* gas-phase reaction Zr(NHtBu)(NMe2)3 → Zr(NH2)(NMe2)3 + Me2C=CH2: transition-state theory on PBE0-D3(BJ) (remark: not checked against measurements) log10 k_uni (s⁻¹) in the high-pressure limit at 200 °C -17.3, log10 k_uni (s⁻¹) in the high-pressure limit at 300 °C -12.0, log10 k_uni (s⁻¹) in the high-pressure limit at 400 °C -8.2
* regular Al-Sn bond near the interface of amorphous Al2O3 on SnO(001), 0.7 Å into the SnO from interface 1, total charge 0, reaction: Al-Sn + H2O → Al-OH + H-Sn: HSE06+D3(BJ) + transition-state theory with a kT/h prefactor (remark: one path at one site in one model; an end point may not be fully relaxed; not checked against measurements) log10 of the backward rate constant in s⁻¹, including ZPE correction, at 125 °C -4.2, log10 of the backward rate constant in s⁻¹, including ZPE correction, at 400 °C 3.0